Calculated properties

* CH₃OH* → CH₃O* + H* on Ru(0001) already carrying 11.8 × 10¹⁴ O adatoms/cm², 1.02 nm² cell: rev-vdW-DF2 (remark: not checked against measurements) reaction energy relative to isolated adsorbed species, without coadsorbate interactions 0.40 eV
* the reaction Zr(N(CH3)2)3(Cp)* → Zr(N(CH3)2)2(Cp)* + N(CH3)2* on Si-terminated ZrSi2(021) (axes c < a < b): r2SCAN+rVV10//rev-vdW-DF2 (remark: this method puts whole depositions too far uphill) reaction energy relative to isolated adsorbed species, without coadsorbate interactions -2.11 eV
* MgF₂ surface with (110) orientation, ligand transfer F* + SnCl4 → Cl* + SnFCl3, which hands Cl to a top Mg atom (originally bonded to 5 F), 1.58 nm² cell: r2SCAN+rVV10 (remark: not checked against measurements; the product has a lower form) ΔE (separated reactants → separated products) 1.50 eV, product desorption energy 2.52 eV
* the reaction CHCCHCCHO* → CHCCHCCO* + H* on Rh(100): RPBE//rev-vdW-DF2 (remark: not checked against measurements) reaction energy relative to isolated adsorbed species, without coadsorbate interactions -0.23 eV